Calculated properties

| compound | space group | functional | result |
|---|---|---|---|
| K₄Cu₃CdF₁₂ | Im3̄m | HSE06 | sizes of the largest moments within atomic spheres (Cu) 0.85 μB |
| Co(H2PO4)2·2H2O | P21/c | HSE06 | sizes of the largest moments within atomic spheres (Co) 2.67 μB |
| V3OF11 | P1 | HSE06 | sizes of the largest moments within atomic spheres (V) 0.75 μB |
| K₃AgCo₂F₉ | C2/m | HSE06 | sizes of the largest moments within atomic spheres (Co) 2.58 μB; sizes of the largest moments within atomic spheres (Ag) 0.57 μB |